DFT results

Task: estimate the r2SCAN result for Sn$_{2}$PtBa (Cmcm).
Answer: shear modulus 21 GPa and Young's modulus 57 GPa